When HfTi2C2N (I4mm, #107) is calculated with r²SCAN, the ΔHf is -1.34 eV atom⁻¹.